Calculated properties

1. H₂* + Cl* → HCl* + H* on Ru(0001) predosed to 6.9 Cl per nm², 1.02 nm² cell: rev-vdW-DF2 (remark: this method missed its lab check on clean surfaces' barriers) activation barrier from reactants adsorbed at infinite separation 1.04 eV
2. elementary step H₂O* + Br* → HBr* + OH* on Mo(111): optB88-vdW//rev-vdW-DF2 (remark: the same calculation in rev-vdW-DF2 missed its lab check; the saddle is mainly another motion than the bond's breaking) activation barrier from reactants adsorbed at infinite separation 1.46 eV